DFT results

- gas-phase dissociation BBr3(thf)⁻ (in loosely held pieces) → BBr3⁻ + THF, thf: tetrahydrofuran: ωB97M-V//ωB97X-D3(BJ) (remark: not checked against measurements) energy of dissociation at 0 K 0.33 eV
- gas-phase abstraction Pt(MeCp)(CH3)3 + CH3 → Pt(cyclo[C(CH2)CHCHCHCH])(CH3)3 + CH4: ωB97X-D3(BJ) ΔS of reaction at 1 bar and 298 K -13.2 J/(mol K), zero-point energy correction to the reaction enthalpy 4.3 kJ/mol
- the reaction Al(CH3)3* → Al(CH3)2* + CH3* on Al-terminated θ-CuAl2(001) precovered with 1.6 dmap per nm², 1.83 nm² cell, dmap: 1-dimethylamino-2-propoxide: optB88-vdW//rev-vdW-DF2 (remark: the same calculation in rev-vdW-DF2 missed its lab check on clean surfaces' barriers; the layer rearranges into a higher form than its reference, and a lower one may exist) E_a from the adsorbed reactant 0.41 eV, saddle-point energy with respect to the gaseous reactant -0.72 eV
- Si2N2O (Cmc21), vacancy of Si next to interstitial H, charge -2, spin 1/2, about C1 symmetry, nucleus: Si with 1 O at 1.62 Å and 3 N at 1.69 to 1.75 Å, 1.69 Å from the atom with the most spin: DD-PBE0 on HSE06 geometries Voronoi atomic spin population ρ 0.002 electrons
- InGaZnO4 in a low-density amorphous state at 5.24 g/cm³, O atom (neighbours Ga at 1.89 Å (which has 4 O), In at 2.12 Å (3 O), In at 2.15 Å (5 O); 3.39 Å from the defect) at an O vacancy (charge 0; the missing O was bonded to 2 In and 2 Zn; nearest metals In at 1.5 Å, Zn at 2.3 Å, In at 2.3 Å, Zn at 3.3 Å and Ga at 3.4 Å), smeared by 1 eV, energy axis anchored to the peak position measured for ZnO: LAK with a full core hole on r2SCAN geometries (remark: such values missed their lab check; a learned potential made the glass) rising-edge energy at 0.25 Mb in the O K-edge absorption spectrum 531.16 eV, E_centroid (O K-edge XAS, 528–548 eV) 538.10 eV, position of the 1st of 3 absorption peaks at the O K edge 532.9 eV, O K-edge NEXAFS peak energy (2nd peak out of 3) 536.2 eV, E_peak (O K-edge absorption, peak 3 of 3) 542.2 eV
- gaseous GeH3(SiH3)⁺, doublet, cation of: (silyl)germane: ωB97X-D3(BJ) zero point energy (ZPE) 1.251 eV, lowest normal-mode frequency (harmonic) 110 cm^-1, highest harmonic frequency 2326 cm^-1
- rutile TiO2 with 2 Al_Ti and 1 V_O per 8-f.u. cell, lowest-energy configuration found, (110) film epitaxially strained to MoO2, space group P1, ideal rutile axes with a ≤ b, single domain at 0 K and constant strain: DFT-LDA (remark: the same calculation in r2SCAN+rVV10 missed its lab check; the cell is polar, so this may be a frozen ferroelectric's response; undoped rutile TiO2 comes out much too soft) out-of-plane differential permittivity averaged over fields from −1 to +1 MV/cm 59.9, P_ind normal to the film (E = 1 MV/cm, stiffer sense) 4.32 μC cm⁻², electrostatic energy density stored at 1 MV/cm in the dielectrically stiffer direction along the film normal 2.04 J/cm³
- amorphous SiO2 with 4.1 OH per nm², reaction O-H* + O-AlMeCl* → (O)2AlCl* + CH4 (later ligand exchange; following O-H* + AlMe2Cl → O-AlMeCl* + CH4; the grafted Al is bonded to one O and one OH of the surface), 1.45 nm² cell: HSE06-D3(BJ)//r2SCAN+rVV10 (remark: r2SCAN+rVV10 missed its lab check on barriers; one patch of a glass that a learned potential made) barrier height 1.37 eV, backward barrier from the adsorbed products 1.51 eV
- amorphous oxide of In and Zn in the atomic ratio 1:3, O atom (bonded to 1 In and 3 Zn; 1.91 Å from the defect) at interstitial H (charge -1; as a hydroxyl; nearest metals Zn at 2.4 Å, Zn at 2.5 Å, Zn at 2.6 Å, Zn at 2.6 Å and Zn at 2.7 Å): LAK on r2SCAN geometries (remark: such values missed their lab check; a learned potential made the glass; it may ionize in a larger cell; metals trap two of the electrons, and in HSE06 such forms are almost never as stable as charge +1) ¹⁷O NMR quadrupolar coupling parameter C_Q 1.86 MHz
- silicon–xenon neutral-atom pair in isolation, vs. E_cm, classical scattering on the repulsive part of V(r), lowest state found: scalar-relativistic MP2 (remark: not checked against measurements) MTCS at 100 eV 4.65 Å², MTCS at 300 eV 2.62 Å², MTCS at 1000 eV 1.30 Å²
- amorphous indium gallium zinc oxide with an atomic ratio of In:Ga:Zn = 2:2:1, In atom (with a share of the trapped electrons; neighbours O at 2.30, 2.31, 2.53 and 2.61 Å; nearest metal In at 2.99 Å; 3.05 Å from the defect) at interstitial H (charge -1; as a hydroxyl; nearest metals Ga at 2.4 Å, In at 2.4 Å, Zn at 2.5 Å, Zn at 2.7 Å and In at 3.1 Å): LAK on r2SCAN geometries (remark: such values missed their lab check, which had only other elements; a learned potential made the glass; metals trap two of the electrons, and in HSE06 such forms are almost never as stable as charge +1; includes a lasting rearrangement of the glass) ¹¹⁵In nuclear quadrupole coupling constant (C_Q) 174 MHz, asymmetry parameter of the nuclear quadrupole interaction 0.60
- Mo(110)/a-SiO2/Mo(110) stack with 1.8 extra O atoms per nm², Mo atom (bonded to 1 Si at 2.38 Å and 10 Mo at 2.58 to 3.12 Å; in the electrode's outer plane) in a stack: LAK ΔSCF on r2SCAN geometries (remark: atoms' shifts narrowly missed their lab check; one small model of the interface; the stack has a lower, rebuilt form) molybdenum 3d5/2 photoelectron binding energy E_b below the Fermi level, calibrated to one experimental reference line 227.75 eV, XPS binding-energy shift of Mo 3d referenced to the average line in the electrode's interior -0.37 eV
- gas-phase dissociative ionization e⁻ + GaH2(SiMe3) → GaH(SiMe3)⁺ + H + 2 e⁻: r2SCAN-D4//ωB97X-D3(BJ) (remark: not checked against measurements) E_th (thermochemical, 0 K) 9.17 eV
- an isolated pair of neutral Pd and Ba atoms, lowest electronic state found, relative to the separate atoms: scalar-relativistic CCSD(T) (remark: not checked against measurements; less sure, as one determinant describes the pair poorly) two-body interaction energy at 0.8 Å separation 702.0 eV
- step in which adsorbed CHC and adsorbed O react to give adsorbed C2 and adsorbed OH on Ir(111): RPBE//rev-vdW-DF2 (remark: not checked against measurements) ΔE_r (each adsorbed species calculated separately) 0.96 eV
- erbium-doped Hf0.5Zr0.5O2 in the polar Pca2_1 phase, Er on 18.8% of cation sites with compensating V_O on 4.69% of O sites, zero pressure, single Hf13Zr13Er6O61 SQS realization, uniform (no nucleation or domain walls) switching through the tetragonal phase: HSE06 on r2SCAN+rVV10 geometries (remark: not checked against measurements; the polar phase is strongly distorted; a more distorted form of the stress-free polar phase is lower; the tetragonal structure is distorted; the reversed state isn't stable) barrier toward the tetragonal phase 4.4 meV per formula unit
- amorphous HfO2 film surface with an areal OH density of 6.7/nm², dichlorobis(cyclopentadienyl)hafnium adsorbed on a full inhibitor layer of aniline (bound by aniline + OH* → C6H6N* + H2O; 4.2 per nm²), lateral cell area: 1.19 nm²: transition-state theory on rev-vdW-DF2//r2SCAN+rVV10 (remark: not checked against measurements; one patch of a glass that a learned potential made; with estimated vibrations) E_a(molecular desorption, 250 °C) in the Arrhenius rate law 0.52 eV, decadic logarithm of the molecular desorption rate constant in s⁻¹ at 150 °C 11.5, decadic logarithm of the molecular desorption rate constant in s⁻¹ at 250 °C 12.7
- [Ce(C4H4O6)(H2O)6]2+ (solvent: water), square antiprismatic, singlet, ligand bound by 1 alcohol O and 1 carboxyl O, protonated at alcohol O and carboxyl O; ligand, in any protonation state: L-tartrate: ωB97M-V/SMD//B3LYP-D4 with no outer waters Wiberg bond order from Ce to the ligand's alcohol O 1.25, Wiberg bond order of the Ce–O(carboxyl) bond 0.61, lowest Ce–O(H2O) WBI 0.36, largest Ce–O(water) Wiberg bond index 0.42
- B3 AlAs, silicon interstitial, q = +2, defect density 1×10²⁰ cm⁻³, without phonon-carrier scattering: r2SCAN + T-matrix and Boltzmann transport (remark: this method missed its lab check on dopants that give free carriers; the defect's scattering is probably a little low) average phonon-defect scattering rate at 0.5 THz 0.052 ns⁻¹, average phonon-defect scattering rate at 1 THz 1.9 ns⁻¹, average phonon-defect scattering rate at 1.5 THz 160 ns⁻¹, average phonon-defect scattering rate at 2 THz 89 ns⁻¹, average phonon-defect scattering rate at 3 THz 89 ns⁻¹, average phonon-defect scattering rate at 4 THz 93 ns⁻¹
- 4H-SiC, carbon-site zinc, 4H, C(h) site, neutral charge state, 2 unpaired electrons, defect concentration 1×10²⁰ cm⁻³: r2SCAN + T-matrix and Boltzmann transport (remark: this method missed its lab check; leaves out scattering by the defect's spin or reorientation) mean inverse phonon lifetime at 2 THz from the defect mass difference alone 0.29 ns⁻¹, mean inverse phonon lifetime at 3 THz from the defect mass difference alone 1.8 ns⁻¹, mean inverse phonon lifetime at 4 THz from the defect mass difference alone 7.8 ns⁻¹, mean inverse phonon lifetime at 6 THz from the defect mass difference alone 120 ns⁻¹, mean inverse phonon lifetime at 8 THz from the defect mass difference alone 120 ns⁻¹, mean inverse phonon lifetime at 12 THz from the defect mass difference alone 57 ns⁻¹
- clean Mo(110), reaction Hf(NMe2)4 → C8H23HfN4* + H* (by C-H scission; Hf(NMe2)4 = tetrakis(dimethylamido)hafnium) at a full inhibitor layer of aniline (bound by aniline → C6H6N* + ½ H2; 2.6 per nm²), lateral cell area: 1.54 nm²: r2SCAN+rVV10 d(C–H) of the reacting pair at the TS 2.07 Å, d(H–Mo) of the reacting pair at the TS 1.89 Å, d(C–Mo) of the reacting pair at the TS 3.93 Å
- α-Al2O3 (R-3c), aluminum-site iron, charge -2, spin 3/2, about C3 symmetry, nucleus: Fe with 6 O at 2.02 to 2.29 Å, part of the defect and with the most spin: hybrid DFT (HSE06) (remark: transition-metal guests' couplings missed their lab check; the orbital term is left out, and may be large) ⁵⁷Fe hyperfine coupling constant A_1 (principal values A_1, A_2, A_3 in order of increasing magnitude) -14.4 MHz, ⁵⁷Fe principal HFCC (middle of the three by magnitude) -20.3 MHz, principal ⁵⁷Fe hyperfine coupling constant of largest magnitude -20.3 MHz, core polarisation contribution to the ⁵⁷Fe Fermi contact coupling -29.8 MHz
- gas-phase dissociation LaCp3⁺ → LaCp2⁺ + Cp: ωB97M-V//ωB97X-D3(BJ) (remark: not checked against measurements) energy of dissociation at 0 K 1.42 eV
- protonation of adsorbed acac by N2H4* to form Hacac* and NH2NH* on Rh(211), Hacac: acetylacetone (enol), acac: acetylacetonate: rev-vdW-DF2 stretched N-H bond length in the TS geometry (bond breaking) 1.56 Å, O–H distance in the transition state, forming bond 1.07 Å, modulus of the imaginary harmonic frequency of the transition structure on a rigid slab 177 cm^-1, q_Bader(ads) at the TS -0.54 e, zero-point energy correction to the forward activation energy -0.08 eV
- Ga vacancy near the interface of Al2O3 on GaN(0001), d = 1.6 Å from interface 2 into GaN, (000-1) N-face of GaN abutting Al2O3, NN: 4 N: DFT (r2SCAN) (remark: one site in one model; not converged with the cell's size; the same calculation in HSE06 missed its lab check) effective correlation energy U (negative for negative-U behavior), charge state -2 0.62 eV
- TiN (Fm-3m), Zn migration by the vacancy mechanism, on N's site, paired with a vacancy of N: DFT (r2SCAN) Q_B(Zn, TS) from Bader charge analysis -0.65 e, transition-state zinc magnetic moment 0.0 μB, saddle-point relaxation volume 16.4 Å^3, minimum Zn-N distance at the transition state 1.90 Å, minimum Zn-Ti distance at the transition state 2.31 Å
- HfO2/nitrided SiO2 on Si(001), O atom (bonded to 2 Si at 1.62 to 1.63 Å with an angle of 133°; 1.6 Å into the amorphous SiO2 from the SiO2/HfO2 interface nearest the channel's upper face) in a stack: hybrid DFT (HSE06) (remark: one small model of the interface) O IAO charge (ground state) -0.91 e
- tantalum on the Co sublattice at the Σ11 (113)[1-10] symmetric tilt grain boundary in fluorite CoSi2, segregant areal density 1.07 nm^-2: DFT (r2SCAN) min. Ta-Si interatomic distance, d_min 2.53 Å, min. Ta-Co interatomic distance, d_min 2.70 Å, Δδ_n (normal expansion, relative to clean GB) 0.10 Å
- reaction Al(CH3)(Cp)* → Al(CH3)* + (Cp)* on Al/Ni-terminated NiAl(110): rev-vdW-DF2 (remark: this method missed its lab check; the saddle is mainly another motion than the bond's breaking) E_a from the adsorbed reactant 0.16 eV
- splitting of surface-bound BCl into adsorbed boron and chlorine atoms on Ni(111): rev-vdW-DF2 (remark: not checked against measurements) ΔE_r (each adsorbed species calculated separately) 0.47 eV
- beta-Si3N4, nitrogen-site boron, neutral defect at the N site (Wyckoff 2c, threefold axis), with B relaxing away from the lattice site: hybrid DFT (HSE06) minimum boron–nitrogen separation within the combined coordination environment of B and its starting site 1.77 Å, stretching constant k(B–N) for the nearest N among atoms neighboring B or its starting site 1.6 eV/Å², B–Si distance for the 3 nearest Si atoms among the neighbors of B and of its initial site 1.93 Å, B–Si stretching force constant for the 3 nearest Si atoms among the neighbors of B and of its initial site 13.8 eV/Å²
- one Cr atom on a free-standing trigonal-prismatic (1H) WS2 monolayer with two adjacent S top-bottom pairs missing: r2SCAN+rVV10 (remark: not checked against measurements; a lower path may be missing; assumes that the spin changes freely) through-sheet diffusion barrier from where the atom lands 2.49 eV